Simulation summary

When an N atom (bonded to 1 H at 1.01 Å and 2 Si at 1.71 to 1.75 Å; 5.1 Å from the defect's centre; 2.9 Å into the amorphous Si3N4 from the other interface) at an N vacancy (charge 0; spin moment 1 μB; 5.8 Å into the amorphous Si3N4 from the interface) in a stack of SiO2/Si3N4 interface is calculated with r2SCAN ΔSCF on HSE06 geometries (remark: atoms' shifts narrowly missed their lab check; one small model of the interface; the mean of any spin-split line; atoms move off their sites; a lower structure may be missing), the core-level N 1s binding-energy shift (relative to the same atom without the defect) is 0.12 eV.